Within ωB97M-V//r2SCAN+rVV10, the reaction O-H* + O-AlCl2* → (O)2AlCl* + HCl (later ligand exchange; following O-H* + AlCl3 → O-AlCl2* + HCl; the grafted Al is bonded to one O and one OH of the surface) on hydroxylated α-cristobalite SiO$_{2}$(101) with 4.9 single silanols per nm² (1.63 nm² slab cell) (remark: r2SCAN+rVV10 missed its lab check on barriers; a lower path may exist) is found to have an activation barrier of 1.32 eV, a reverse barrier (from the adsorbed products) of 0.11 eV and an overall barrier (largest rise from any state to a later one, desorption included) of 1.43 eV.

an extra Zn atom in organosilicate glass (SiCOH) with one methyl group to each Si (charge 0, mean over cells' lowest sites) was studied in r²SCAN (remark: this method missed its lab check; the glass is a bond-switching model), where its distance from Zn to its nearest atom equals 2.42 Å.

B–O bond breaking by OH⁻(aq) in the B(OH)F-OSi(OH)$_{3}$ cluster model of borosilicate glass (extra explicit waters: 3, etchant: 1 M, mechanism: associative) was studied in LC-ωPBE-D3(BJ)/SMD//B3LYP-D4 (remark: this method missed its lab check), where its Gibbs energy of the reactant complex relative to the separated reactants (25 °C) equals -27.3 kJ/mol, its Gibbs energy of the first transition state relative to the separated reactants (B-O forms and H transfer, 25 °C) equals -7.6 kJ/mol, its Gibbs energy of the intermediate relative to the separated reactants (adduct, 25 °C) equals -68.0 kJ/mol, its Gibbs energy of the second transition state relative to the separated reactants (B-O breaks, 25 °C) equals 1.0 kJ/mol and its Gibbs energy of the product complex relative to the separated reactants (25 °C) equals -58.2 kJ/mol.

Sn on B's site in Al7BN8 (Cm) (an ordered alloy, with the pure elements as reservoirs) was studied in rev-vdW-DF2 with HSE06 band edges (remark: not converged with the cell's size; not checked against measurements), where its formation energy with Fermi level in mid gap equals 1.61 eV and its most stable charge with Fermi level in mid gap equals 1 e.

the aqueous equilibrium [Cu(H2O)4]⁺ + C6H5N3 ⇌ [Cu(C6H5N3)(H2O)2]⁺ + 2 H2O (ligand, in any protonation state: benzotriazole) was studied in PBE0-D3(BJ)/SMD//B3LYP-D4 with no outer waters (remark: the same calculation in ωB97M-V/SMD missed its lab check; the method's mean absolute error on like measurements is 8.8 log units), where its log10 of the binding constant at 25 °C equals 6.3.

the reaction hfac* + H2O* → Hhfac* + OH* on Ru(0001) (Hhfac: hexafluoroacetylacetone (enol), hfac: hexafluoroacetylacetonate) was studied in harmonic transition-state theory on rev-vdW-DF2 (remark: this method missed its lab check on barriers; a lower minimum lies just before the saddle), where its log10 of the forward rate constant in s⁻¹ (200 °C, per site at unit coverages) equals 11.1, its log10 of the forward rate constant in s⁻¹ (300 °C, per site at unit coverages) equals 11.2 and its log10 of the forward rate constant in s⁻¹ (400 °C, per site at unit coverages) equals 11.2.

Within harmonic transition-state theory on rev-vdW-DF2, the reaction SiCl2CH3* → CH3* + SiCl2* on Si-terminated CoSi2(111) (remark: this method missed its lab check on barriers) is found to have a log10 of the forward rate constant in s⁻¹ (200 °C) of 3.2, a log10 of the forward rate constant in s⁻¹ (300 °C) of 4.8, a log10 of the forward rate constant in s⁻¹ (400 °C) of 5.9 and a log10 of the backward rate constant in s⁻¹ (300 °C, per site at unit coverages) of 5.9.

gaseous Pd(MeCp)2 was studied in PBE0-D3(BJ) (remark: a ground state's spin is unsure), where its energy of the singlet relative to the triplet equals -0.6 kJ/mol.

a thermal ALD recipe for IrSi (pulse order: Ir(CH$_{2}$CHCH$_{2}$)$_{3}$, SiH$_{3}$N(CH$_{3}$)$_{2}$) on IrSi(011) with Si surface termination (b < a < c cell) (doses: 10 Pa for 2 s then 100 Pa for 10 s, with 5 s purges) was studied in a mean-field microkinetic model on RPBE//rev-vdW-DF2 (worse than guessing on published processes) (remark: this model missed its lab check; growth from the precursor alone may be false; the model has no sink for the precursor's carbon, so any that stays limits growth; no growth of IrSi; that may be false, as this functional puts deposition too far uphill), where its net Ir growth per cycle (200 °C) equals 0.00 atoms/nm², its net Si growth per cycle (200 °C) equals 0.00 atoms/nm², its net Ir growth per cycle (300 °C) equals 0.00 atoms/nm², its net Si growth per cycle (300 °C) equals 0.00 atoms/nm², its net Ir growth per cycle (400 °C) equals 0.00 atoms/nm² and its net Si growth per cycle (400 °C) equals 0.00 atoms/nm².

Within HSE06+rVV10 on r2SCAN+rVV10 geometries, K (single atom) / free-standing 1L h-BN with tetravacancy (1 B + 3 adjacent atoms missing) (remark: not checked against measurements) is found to have a barrier to pass through the sheet from where it lands of 2.52 eV.

Within ωB97M(2)//PBE0-D3(BJ), the gas-phase reaction B(OEt)3 + HF → BF(OEt)2 + EtOH (remark: not checked against measurements) is found to have a reaction enthalpy at 298 K of -9.7 kJ/mol.

the bcc Mo(110) / C11b MoSi2(110) junction (stacking from bottom to top, 10:4 coincidence cell, strain ≤ 0.7%, close-packed rows rotated by 4° from one crystal to the next) was studied in r2SCAN + Landauer transport (remark: this method missed its lab check on sharp joins of pure metals; an idealized interface; sensitive to the cell, as the crystal has few channels), where its specific resistance equals 9.38 fΩ m², its mean electron reflection probability (incident from the lower Mo) equals 93.9 %, its mean electron reflection probability (incident from the upper MoSi2) equals 37.7 % and its Landauer conductance per area equals 0.07016 ×10¹⁵ S/m².

Within optB88-vdW//rev-vdW-DF2, the reaction Si2* → 2 Si* on Si-terminated MnP-type RhSi(011) (axes b < a < c) (remark: the same calculation in rev-vdW-DF2 missed its lab check) is found to have an activation barrier from the adsorbed reactant of 0.10 eV.

gaseous HfMe2 (name: dimethylhafnium) was studied in ωB97M-V//ωB97X-D3(BJ) (remark: the spin-orbit correction may lower a closed shell slightly too much), where its Hf 6s share of the orbital emptied by vertical ionization equals 50 %, its Hf 5d share of the orbital emptied by vertical ionization equals 40 %, its share of the orbital emptied by vertical ionization that lies outside the free atoms' occupied shells equals 5 % and its root-mean-square radius of the orbital emptied by vertical ionization equals 1.8 Å.

Within GGA-PBEsol, Y3Zn11 (Immm) (r2SCAN structure, axes a < b < c) is found to have a ballistic conductance per area (across the (001) plane) of 0.421 ×10¹⁵ S/m², a ballistic conductance per area (across the (100) plane) of 0.582 ×10¹⁵ S/m², a ballistic conductance per area (across the (010) plane) of 0.389 ×10¹⁵ S/m², a ballistic conductance per area (across the (110) plane) of 0.558 ×10¹⁵ S/m², a ballistic conductance per area (across the (101) plane) of 0.572 ×10¹⁵ S/m² and a ballistic conductance per area (across the (011) plane) of 0.416 ×10¹⁵ S/m².

Within HSE06+rVV10 on r2SCAN+rVV10 geometries, free-standing monolayer 1T-SnS2 with two S vacancies, one in each face and as close as they can be (periodically repeated sheet, 46 atoms in the repeat unit) is found to have a highest filled level relative to the vacuum of -6.42 eV and a lowest empty level relative to the vacuum of -4.85 eV.